* LaAlTa2O8 [#10]: PBEsol direction-averaged hole mass mh (harmonic mean) 2.293 m₀, VRH shear modulus G 71.47 GPa, Young's modulus (Voigt–Reuss–Hill average) 189.1 GPa, Poisson's ratio (Hill) 0.323, polycrystalline longitudinal elastic wave velocity vl 6.069 km/s